Computed values

Crystal & Case & Method & Remark & Singlet–triplet electronic energy gap (E$_S$ − E$_T$) [eV] \\
\hline
gaseous PtOCl⁻ & triplet, anion of: chlorooxoplatinum & r²SCAN-D4//ωB97X-D3(BJ) & the singlet is spin-contaminated, so the true gap is probably about twice this & 0.30 \\
gaseous WCl5(AsH3)⁻ & triplet, anion of: (arsine)pentachlorotungsten & PBE0-D3(BJ)//ωB97X-D3(BJ) & the singlet is spin-contaminated, so the true gap is probably about twice this & 0.31 \\